Formula; Case; Functional; Remark; Result
indium zinc oxide (amorphous, 2 In per 1 Zn); random atom, defect-free; r²SCAN ΔSCF; "not checked against measurements; a learned potential made the glass"; "mean In 3d core-level binding-energy shift over 16 sites (relative to the In mean in the defect-free film) -0.06 eV; lowest of 16 site-resolved indium 3d binding-energy shifts, with the indium mean in the defect-free film taken as zero -0.41 eV; In 3d binding energy minus its mean over In atoms in the defect-free film, highest of 16 sites 0.58 eV; 1σ scatter in ΔE_B(In 3d) over 16 sites 0.27 eV; average In 3d chemical shift for indium bonded to 5 O (3 sites, relative to the mean indium binding energy in the defect-free film) 0.11 eV; average In 3d chemical shift for indium bonded to 6 O (12 sites, relative to the mean indium binding energy in the defect-free film) -0.15 eV"
indium gallium oxide (amorphous, 1 In per 2 Ga); "In atom (with a share of the trapped electrons; neighbours O at 2.19, 2.20, 2.23, 2.27 and 2.29 Å; nearest metal In at 2.83 Å; 2.08 Å from the defect) at an O vacancy holding one H (charge -1; as H on metal; the missing O was bonded to 2 In and 2 Ga; nearest metals In at 1.8 Å, Ga at 2.0 Å, In at 2.1 Å, Ga at 2.5 Å and Ga at 3.7 Å)"; LAK ΔSCF on r²SCAN geometries; "not checked against measurements; a learned potential made the glass; metals trap two of the electrons, and in HSE06 such forms are almost never as stable as charge +1; without the cell's charged background, about 0.2 eV higher per unit of positive charge"; In 3d BE shift vs. mean In BE of the defect-free film -0.65 eV
indium gallium oxide (amorphous, 2 In per 1 Ga); "In atom (with a share of the trapped electrons; neighbours O at 2.10, 2.18, 2.26, 2.26 and 2.33 Å; nearest metal In at 3.13 Å; 1.9 Å from the defect) at an O vacancy (charge 0; the missing O was bonded to 4 In; nearest metals In at 1.8 Å, In at 1.9 Å, In at 2.4 Å, In at 2.5 Å and Ga at 3.5 Å)"; LAK ΔSCF on r²SCAN geometries; "not checked against measurements; a learned potential made the glass"; In 3d BE shift vs. mean In BE of the defect-free film -0.58 eV
In2O3 in the amorphous phase; "In atom (neighbours O at 2.16, 2.19, 2.21, 2.24 and 2.36 Å; H at 1.94 Å; nearest metal In at 2.96 Å; 1.94 Å from the defect) at interstitial H (charge -1; as H on metal; nearest metals In at 1.9 Å, In at 2.1 Å, In at 2.9 Å, In at 3.3 Å and In at 3.4 Å)"; LAK ΔSCF on r²SCAN geometries; "not checked against measurements; a learned potential made the glass; usually not the lowest form at this charge; without the cell's charged background, about 0.2 eV higher per unit of positive charge"; In 3d BE shift vs. mean In BE of the defect-free film -0.02 eV
In-Ga-Zn oxide (amorphous, 2:1:2 metal atomic ratio); "In atom (neighbours O at 2.11, 2.15, 2.23, 2.23, 2.29 and 2.36 Å; nearest metal Ga at 3.15 Å; 3.82 Å from the defect) at an O vacancy (charge +2; the missing O was bonded to 1 In, 1 Ga and 1 Zn; nearest metals Ga at 1.9 Å, Zn at 2.0 Å, In at 2.6 Å, Ga at 3.3 Å and Ga at 3.3 Å)"; r²SCAN ΔSCF; "not checked against measurements; a learned potential made the glass; includes a lasting rearrangement of the glass; without the cell's charged background, about 0.2 eV higher per unit of positive charge"; In 3d BE shift vs. mean In BE of the defect-free film 0.35 eV
low-density non-crystalline InGaZnO4 (mass density 4.75 g/cm³); "In atom (with a share of the trapped electrons; neighbours O at 2.14, 2.22 and 2.27 Å; nearest metal Ga at 3.00 Å; 1.71 Å from the defect) at an O vacancy holding one H (charge -1; as H on metal; the missing O was bonded to 2 In, 1 Ga and 1 Zn; nearest metals In at 1.7 Å, Ga at 2.0 Å, In at 2.4 Å, Zn at 2.7 Å and Zn at 3.4 Å)"; HSE06 ΔSCF on r²SCAN geometries; "not checked against measurements; a learned potential made the glass; it may ionize in a larger cell; metals trap two of the electrons, and in HSE06 such forms are almost never as stable as charge +1; without the cell's charged background, about 0.2 eV higher per unit of positive charge"; In 3d BE shift vs. mean In BE of the defect-free film -0.50 eV
indium zinc oxide (amorphous, 1 In per 2 Zn); "In atom (with a share of the trapped electrons; neighbours O at 2.06, 2.07, 2.23 and 2.27 Å; nearest metal In at 2.66 Å; 2.91 Å from the defect) at interstitial H (charge -1; as a hydroxyl; nearest metals Zn at 2.4 Å, Zn at 2.5 Å, In at 2.9 Å, Zn at 3.0 Å and In at 3.1 Å)"; HSE06 ΔSCF on r²SCAN geometries; "not checked against measurements; a learned potential made the glass; it may ionize in a larger cell; metals trap two of the electrons, and in HSE06 such forms are almost never as stable as charge +1; includes a lasting rearrangement of the glass; without the cell's charged background, about 0.2 eV higher per unit of positive charge"; In 3d BE shift vs. mean In BE of the defect-free film -0.41 eV
indium zinc oxide (amorphous, 1 In per 1 Zn); "In atom (with a share of the trapped electrons; neighbours O at 2.15, 2.29, 2.29, 2.36 and 2.38 Å; nearest metal Zn at 2.79 Å; 3.97 Å from the defect) at an O vacancy holding one H (charge -1; as H on metal; the missing O was bonded to 1 In and 2 Zn; nearest metals Zn at 1.8 Å, In at 2.4 Å, Zn at 2.4 Å, In at 3.4 Å and Zn at 3.7 Å)"; LAK ΔSCF on r²SCAN geometries; "not checked against measurements; a learned potential made the glass; it may ionize in a larger cell; metals trap two of the electrons, and in HSE06 such forms are almost never as stable as charge +1; without the cell's charged background, about 0.2 eV higher per unit of positive charge"; In 3d BE shift vs. mean In BE of the defect-free film -0.80 eV
In-Ga-Zn oxide (amorphous, 10:1:1 metal atomic ratio); "In atom (with a share of the trapped electrons; neighbours O at 2.10, 2.20, 2.24 and 2.26 Å; nearest metal In at 2.75 Å; 2.78 Å from the defect) at an O vacancy holding one H (charge -1; as H on metal; the missing O was bonded to 4 In; nearest metals In at 2.0 Å, In at 2.4 Å, Zn at 2.6 Å, In at 2.8 Å and In at 2.8 Å)"; r²SCAN ΔSCF; "not checked against measurements; a learned potential made the glass; it may ionize in a larger cell; metals trap two of the electrons, and in HSE06 such forms are almost never as stable as charge +1; includes a lasting rearrangement of the glass; without the cell's charged background, about 0.2 eV higher per unit of positive charge"; In 3d BE shift vs. mean In BE of the defect-free film -0.16 eV
amorphous In-Ga oxide (In:Ga = 1:5); metal atom (of those within 4 Å) whose 1s level changes most at an O vacancy (charge +2); HSE06 ΔSCF on r²SCAN geometries; "not checked against measurements; a learned potential made the glass; without the cell's charged background, about 0.2 eV higher per unit of positive charge; some sites aren't minima in HSE06; most sites include a lasting rearrangement of the glass"; "mean In 3d core-level binding-energy shift over 6 In sites (relative to the In mean in the defect-free film) 0.44 eV; lower end of the range of In 3d binding-energy shifts ΔE_b at 6 In sites (zero at the In mean of the film without defects) 0.12 eV; In 3d core-level binding energy shift relative to the In average in the defect-free film (maximum over 6 sites where the atom is In) 0.68 eV"